First-principles data

According to DFT (r2SCAN), HoFe2Si2 (I4/mmm, #139) (remark: 4f moments left out) has a largest atomic moment of 2.58 μB, a magnetisation of 0.76 T, a size of the spin polarisation at Fermi level of 10 % and a lead of parallel spins over the best other order of 39 meV per magnetic atom.
At the DFT (r2SCAN) level, FeNi5Al2 (Pbam) shows an energy of formation of -0.40 eV per atom.